Task: estimate the LDA on r²SCAN+rVV10 geometries result for a free-standing (111) film of 5 cation layers cut from polar orthorhombic (Pca21) ZrO2 (polar axis c, with 1 × (O added as a peroxide) on each face per 46 Å² cell) (remark: not checked against measurements).
Answer: relative energy of the parent bulk polymorph, referenced to bulk monoclinic P21/c 40.1 meV per cation

Q: What does r²SCAN+rVV10 give for a vacuum-separated HfO2 (111) slab containing 5 cation planes and constructed from the non-centrosymmetric orthorhombic structure (space group Pca2_1) (polar axis ∥ c, 2 O removed and 2 NH put in instead at each surface of a 45 Å² cell) (remark: not checked against measurements)?
A: The relative energy of the parent bulk polymorph, referenced to bulk monoclinic P21/c is 44.8 meV per cation.

Q: What does one-shot HSE06 on r²SCAN+rVV10 orbitals and geometries give for a T-phase (P42/nmc) Hf0.5Zr0.5O2 (110) film with 6 layers of metal ions and vacuum on both sides (indices in the a, b, c = 3.6, 3.6, 5.2 Å setting, Hf/Zr alternating plane by plane, after adsorption of 2 HCl per side per 26 Å² cell) (remark: not checked against measurements)?
A: The relative energy of the parent bulk polymorph, referenced to bulk monoclinic P21/c is 125.9 meV per cation.